{"formula": "cubic Nb", "sg": "Im3̄m, no. 229", "case": "interstitial B atom (Bᵢ), under 1 bar each of B2H6 and H2, if no compound forms", "xc": "RPBE on rescaled r2SCAN geometries", "remark": "the same calculation in r2SCAN missed its lab check on heats of solution; beyond the dilute limit, so only a formal value", "log₁₀ ceq (dissolved B atoms per host atom, T = 100 °C)": 6.1, "log₁₀ ceq (dissolved B atoms per host atom, T = 400 °C)": 5.9, "log₁₀ ceq (dissolved B atoms per host atom, T = 800 °C)": 5.9}